Computed values

HSE06 hybrid DFT predicts that Al1 Ga1 Hf1 in Pmma has a heat of formation of -0.36 eV per atom.